[scalar-relativistic CCSD(T)] barium–lead neutral-atom pair in isolation, lowest electronic state found, relative to the separated-atom limit (remark: not checked against measurements; lacks spin-orbit coupling, which matters here): potential energy of interaction with the atoms 2 Å apart = 9.482 eV, potential energy of interaction with the atoms 2.2 Å apart = 4.215 eV, potential energy of interaction with the atoms 2.4 Å apart = 1.648 eV, potential energy of interaction with the atoms 2.6 Å apart = 0.519 eV, potential energy of interaction with the atoms 2.8 Å apart = -0.427 eV